ZrWC [P3m1, no. 156] by GGA-PBE (remark: doubtful) → unscreened plasma energy averaged over polarisation directions 1.501 eV